Re₂SeTe₃ (space group P1̄) / SevenNet-0+D3(BJ) (machine-learned potential) / cell volume per atom: 23 A^3/atom
Cr₂₁V₂Nb (space group C2/m) / MACE-MPA-0 (machine-learned potential) / aggregate shear-wave velocity VS: 3.863 km s⁻¹ / Debye temperature ΘD from the average sound velocity: 557.0 K